Computed values

## cubic Zn₆Zr [Fm3̄m]
MACE-MPA-0 (machine-learned potential) results
modulus of rigidity (Hill average): 32.32 GPa
aggregate Young's modulus Y (VRH): 85.05 GPa
second-order elastic constant C11: 106.6 GPa
second-order elastic constant C12: 62.12 GPa
second-order elastic constant C44: 41.53 GPa
polycrystalline Poisson's ratio ν (Hill average): 0.316

## cubic AlKCs₂Cl₆ [Fm3̄m]
DFT-PBEsol results
modulus of rigidity (Hill average): 9.86 GPa
aggregate Young's modulus Y (VRH): 25.58 GPa
second-order elastic constant C11: 45.27 GPa
second-order elastic constant C12: 8.81 GPa
second-order elastic constant C44: 6.37 GPa

## Mn2Nb5 [R-3m]
SevenNet-l3i5 (machine-learned potential) results
modulus of rigidity (Hill average): 27.25 GPa
aggregate Young's modulus Y (VRH): 77.91 GPa
second-order elastic constant C11: 219.9 GPa
second-order elastic constant C12: 155.9 GPa
second-order elastic constant C13: 160.5 GPa
second-order elastic constant C33: 271.2 GPa

## trigonal PtSrSO₆ [P312]
MACE-MPA-0 (machine-learned potential) results
modulus of rigidity (Hill average): 56.69 GPa
aggregate Young's modulus Y (VRH): 145.7 GPa
second-order elastic constant C11: 258.4 GPa
second-order elastic constant C12: 100.7 GPa
second-order elastic constant C13: 55.54 GPa
second-order elastic constant C33: 139.8 GPa

## trigonal GaSc₄YN₆ [P3̄m1]
DFT-PBEsol results
modulus of rigidity (Hill average): 122.9 GPa
aggregate Young's modulus Y (VRH): 307.1 GPa
second-order elastic constant C11: 387.4 GPa
second-order elastic constant C12: 125.3 GPa
second-order elastic constant C13: 99.40 GPa
second-order elastic constant C33: 412.2 GPa

## trigonal PdBaAsO₆ [P312]
SevenNet-0 (machine-learned potential) results
modulus of rigidity (Hill average): 31.71 GPa
aggregate Young's modulus Y (VRH): 85.01 GPa
second-order elastic constant C11: 159.8 GPa
second-order elastic constant C12: 95.55 GPa
second-order elastic constant C13: 52.13 GPa
second-order elastic constant C33: 111.0 GPa

## monoclinic Y₆Sb₃Te₂Se [C2/m]
MACE-MPA-0 (machine-learned potential) results
modulus of rigidity (Hill average): 33.25 GPa
aggregate Young's modulus Y (VRH): 84.11 GPa
max. Γ phonon freq. (computed cell): 168.3 cm^-1
ΔH_mix relative to Y₂SbTe (P4/mmm) and Y₂SbSe (P4/mmm): -3.490 meV/atom
polycrystalline Poisson's ratio ν (Hill average): 0.265
vL (polycrystal): 4.185 km s⁻¹

## tetragonal AuRbSe₂ [P4/mbm]
SevenNet-l3i5 (machine-learned potential) results
modulus of rigidity (Hill average): 5.27 GPa
aggregate Young's modulus Y (VRH): 14.32 GPa
second-order elastic constant C11: 17.50 GPa
second-order elastic constant C12: 14.29 GPa
second-order elastic constant C13: 11.95 GPa
second-order elastic constant C33: 53.34 GPa

## HfAgZn2 [Fm-3m]
PET-OMat-S (machine-learned potential) results
modulus of rigidity (Hill average): 38.00 GPa
aggregate Young's modulus Y (VRH): 101.8 GPa
second-order elastic constant C11: 134.9 GPa
second-order elastic constant C12: 90.59 GPa
second-order elastic constant C44: 54.51 GPa
polycrystalline Poisson's ratio ν (Hill average): 0.339

## Zn3Cd2S2Te3 [Cm]
PET-MAD-S 1.6 (machine-learned potential) results
modulus of rigidity (Hill average): 21.32 GPa
aggregate Young's modulus Y (VRH): 56.04 GPa
max. Γ phonon freq. (computed cell): 293.9 cm^-1
ΔH_mix relative to Cd₅S₂Te₃ (Imm2) and Zn₅S₂Te₃ (Imm2): 3.714 meV/atom
polycrystalline Poisson's ratio ν (Hill average): 0.314
vL (polycrystal): 3.841 km s⁻¹

## SrYAgSe3 [C2/m]
PET-MAD-S 1.6 (machine-learned potential) results
modulus of rigidity (Hill average): 23.21 GPa
aggregate Young's modulus Y (VRH): 60.52 GPa
polycrystalline Poisson's ratio ν (Hill average): 0.304
vL (polycrystal): 3.879 km s⁻¹
polycrystalline shear wave velocity: 2.059 km s⁻¹
θD^el: 230.2 K

## orthorhombic AuVTi₂ [Ama2]
PET-OMAD-S (machine-learned potential) results
modulus of rigidity (Hill average): 77.67 GPa
aggregate Young's modulus Y (VRH): 199.5 GPa
polycrystalline Poisson's ratio ν (Hill average): 0.284
vL (polycrystal): 5.247 km s⁻¹
polycrystalline shear wave velocity: 2.880 km s⁻¹
θD^el: 385.6 K